monoclinic CrPS₄ in C2/m; r2SCAN+rVV10; average phonon frequency of the Cr atoms 234 cm⁻¹; average phonon frequency of the P atoms 399 cm⁻¹; average phonon frequency of the S atoms 265 cm⁻¹
Rb2CoS2 in Ibam; r2SCAN+rVV10; average phonon frequency of the Rb atoms 78 cm⁻¹; average phonon frequency of the Co atoms 167 cm⁻¹; average phonon frequency of the S atoms 203 cm⁻¹
rhombohedral BO₃Rh in R3̄c; r²SCAN; average phonon frequency of the Rh atoms 262 cm⁻¹; average phonon frequency of the B atoms 893 cm⁻¹; average phonon frequency of the O atoms 574 cm⁻¹
Ca3Zr2SnN6 in C2/m; r²SCAN; average phonon frequency of the Ca atoms 242 cm⁻¹; average phonon frequency of the Zr atoms 190 cm⁻¹; average phonon frequency of the Sn atoms 157 cm⁻¹; average phonon frequency of the N atoms 440 cm⁻¹
monoclinic F₂NaNbO₂ in P2₁/c; r²SCAN; average phonon frequency of the Na atoms 182 cm⁻¹; average phonon frequency of the Nb atoms 263 cm⁻¹; average phonon frequency of the O atoms 434 cm⁻¹; average phonon frequency of the F atoms 286 cm⁻¹
Li2CeMgSe4 in P2/m; r²SCAN; average phonon frequency of the Li atoms 189 cm⁻¹; average phonon frequency of the Ce atoms 125 cm⁻¹; average phonon frequency of the Mg atoms 183 cm⁻¹; average phonon frequency of the Se atoms 122 cm⁻¹
cubic In₂LiRu in Fm3̄m; r²SCAN; average phonon frequency of the Li atoms 337 cm⁻¹; average phonon frequency of the Ru atoms 125 cm⁻¹; average phonon frequency of the In atoms 118 cm⁻¹
Ge2ON2 in Cmc21; r²SCAN; average phonon frequency of the Ge atoms 295 cm⁻¹; average phonon frequency of the O atoms 465 cm⁻¹; average phonon frequency of the N atoms 630 cm⁻¹
cubic Ba₃BiO in Pm3̄m; r2SCAN+rVV10; average phonon frequency of the Ba atoms 77 cm⁻¹; average phonon frequency of the Bi atoms 60 cm⁻¹; average phonon frequency of the O atoms 242 cm⁻¹
rhombohedral Ni₄O₈Zn in R3̄m; r2SCAN+U; average phonon frequency of the Zn atoms 162 cm⁻¹; average phonon frequency of the Ni atoms 340 cm⁻¹; average phonon frequency of the O atoms 500 cm⁻¹
Ba5Ir2O9 in P321; r²SCAN; average phonon frequency of the Ba atoms 102 cm⁻¹; average phonon frequency of the Ir atoms 191 cm⁻¹; average phonon frequency of the O atoms 378 cm⁻¹
monoclinic F₁₀I₆Rb₆Sn₅ in C2/m; r2SCAN+rVV10; average phonon frequency of the Rb atoms 76 cm⁻¹; average phonon frequency of the Sn atoms 110 cm⁻¹; average phonon frequency of the I atoms 56 cm⁻¹; average phonon frequency of the F atoms 238 cm⁻¹
tetragonal FeIn₂Se₄ in I4̄2m; r2SCAN+rVV10; average phonon frequency of the Fe atoms 174 cm⁻¹; average phonon frequency of the In atoms 124 cm⁻¹; average phonon frequency of the Se atoms 144 cm⁻¹
hexagonal Ba₃MgO₉Rh₂ in P6₃/mmc; r²SCAN; average phonon frequency of the Ba atoms 96 cm⁻¹; average phonon frequency of the Mg atoms 303 cm⁻¹; average phonon frequency of the Rh atoms 261 cm⁻¹; average phonon frequency of the O atoms 382 cm⁻¹
CaLaFeTaO6 in Pc; r2SCAN+U; average phonon frequency of the Ca atoms 196 cm⁻¹; average phonon frequency of the La atoms 130 cm⁻¹; average phonon frequency of the Fe atoms 207 cm⁻¹; average phonon frequency of the Ta atoms 179 cm⁻¹; average phonon frequency of the O atoms 402 cm⁻¹
trigonal O₆PdPtTe in P3̄1c; r²SCAN; average phonon frequency of the Pd atoms 152 cm⁻¹; average phonon frequency of the Pt atoms 203 cm⁻¹; average phonon frequency of the Te atoms 246 cm⁻¹; average phonon frequency of the O atoms 477 cm⁻¹
rhombohedral MgTe in R3̄m; r2SCAN+rVV10; average phonon frequency of the Mg atoms 225 cm⁻¹; average phonon frequency of the Te atoms 92 cm⁻¹
CuAu-I-type MnPt; r²SCAN; average phonon frequency of the Mn atoms 200 cm⁻¹; average phonon frequency of the Pt atoms 114 cm⁻¹
monoclinic Ba₂LaO₆Sb in C2/m; r²SCAN; average phonon frequency of the Ba atoms 91 cm⁻¹; average phonon frequency of the La atoms 154 cm⁻¹; average phonon frequency of the Sb atoms 243 cm⁻¹; average phonon frequency of the O atoms 364 cm⁻¹
NaCaLaH6 in P3; r²SCAN; average phonon frequency of the Na atoms 136 cm⁻¹; average phonon frequency of the Ca atoms 184 cm⁻¹; average phonon frequency of the La atoms 121 cm⁻¹; average phonon frequency of the H atoms 840 cm⁻¹
orthorhombic CrO₄Sc in Fddd; r2SCAN+U; average phonon frequency of the Sc atoms 227 cm⁻¹; average phonon frequency of the Cr atoms 395 cm⁻¹; average phonon frequency of the O atoms 417 cm⁻¹
cubic O₈Sr₆Ta in Fm3̄m; r²SCAN; average phonon frequency of the Sr atoms 130 cm⁻¹; average phonon frequency of the Ta atoms 166 cm⁻¹; average phonon frequency of the O atoms 339 cm⁻¹
monoclinic CaLa₂O₆V in P2₁/c; r2SCAN+U; average phonon frequency of the Ca atoms 271 cm⁻¹; average phonon frequency of the La atoms 125 cm⁻¹; average phonon frequency of the V atoms 305 cm⁻¹; average phonon frequency of the O atoms 375 cm⁻¹
rhombohedral As₂Au₃K₃ in R3̄m; r2SCAN+rVV10; average phonon frequency of the K atoms 105 cm⁻¹; average phonon frequency of the Au atoms 72 cm⁻¹; average phonon frequency of the As atoms 156 cm⁻¹
β-O₄SrU; r²SCAN; average phonon frequency of the Sr atoms 120 cm⁻¹; average phonon frequency of the U atoms 163 cm⁻¹; average phonon frequency of the O atoms 368 cm⁻¹
orthorhombic BaF in Fddd; r²SCAN; phonon band center 134 cm⁻¹; Debye temperature θD from the average phonon frequency 256 K; widest phononic band gap 0 cm⁻¹; energy of zero-point lattice vibrations 24.9 meV per atom; specific heat at constant volume at 298 K 0.306 J/(g K)
CrSi2 in Fddd; r²SCAN; average phonon frequency of the Cr atoms 301 cm⁻¹; average phonon frequency of the Si atoms 342 cm⁻¹
cubic Mn₂O₇Sb₂ in Fd3̄m; r2SCAN+U; average phonon frequency of the Mn atoms 133 cm⁻¹; average phonon frequency of the Sb atoms 255 cm⁻¹; average phonon frequency of the O atoms 445 cm⁻¹
rhombohedral GdRbS₂ in R3̄m; r2SCAN+rVV10; average phonon frequency of the Rb atoms 85 cm⁻¹; average phonon frequency of the Gd atoms 108 cm⁻¹; average phonon frequency of the S atoms 215 cm⁻¹
MgMn2GaO6 in P1; r2SCAN+U; phonon band center 391 cm⁻¹; Debye temperature θD from the average phonon frequency 749 K; widest phononic band gap 0 cm⁻¹; energy of zero-point lattice vibrations 72.7 meV per atom; specific heat at constant volume at 298 K 0.614 J/(g K)
monoclinic Bi₂CaO₄ in C2/m; r²SCAN; average phonon frequency of the Ca atoms 222 cm⁻¹; average phonon frequency of the Bi atoms 104 cm⁻¹; average phonon frequency of the O atoms 362 cm⁻¹
TaSe2 in P-6m2; r2SCAN+rVV10; average phonon frequency of the Ta atoms 135 cm⁻¹